{"compound": "AuBiAs", "space_group": "P3m1", "method": "DFT-LDA", "V/N [Å3/atom]": 22.6}
{"compound": "ordered WS1.25Se0.75", "space_group": "P3m1", "system": "1 GPa", "method": "CHGNet 0.3.0+D3(BJ) (machine-learned potential)", "V/N [Å3/atom]": 18.1}
{"compound": "ordered PtS0.75Se0.5Te0.75", "space_group": "P3m1", "method": "rev-vdW-DF2", "V/N [Å3/atom]": 22.0}
{"compound": "ordered Ba0.5Sr0.5ZnGe", "space_group": "P-3m1", "method": "AM05", "V/N [Å3/atom]": 25.4}
{"compound": "BaZnCu2P2", "space_group": "P-3m1", "method": "r2SCAN meta-GGA", "V/N [Å3/atom]": 18.0}
{"compound": "SnPd4", "space_group": "Cmmm", "method": "HSE06 hybrid DFT", "V/N [Å3/atom]": 17.4}
{"compound": "In2Al2SbAs3", "space_group": "P-4m2", "system": "+1.5% uniaxial strain along [001]", "method": "DFT-LDA", "V/N [Å3/atom]": 26.3}
{"compound": "TlCu2BSe4", "space_group": "I-4", "method": "r2SCAN meta-GGA", "V/N [Å3/atom]": 21.1}